Calculated properties

Q: What does r2SCAN give for a Zn atom (bonded to 4 O; 3.60 Å from the defect) at an O vacancy holding two H (charge 0; as two H on metals; the missing O was bonded to 1 Ga and 2 Zn; nearest metals Zn at 1.5 Å, Zn at 2.7 Å, Zn at 2.8 Å, Zn at 3.5 Å and Ga at 3.5 Å) in amorphous InGaZnO4 (remark: not checked against measurements; a learned potential made the glass; the structure isn't a minimum in HSE06; includes a lasting rearrangement of the glass; with the core hole its sign may differ)?
A: The initial-state Zn 1s binding-energy shift (relative to its element's mean in the defect-free film) is 0.24 eV and the initial-state Zn 1s binding-energy shift (relative to the same atom without the defect) is 0.05 eV.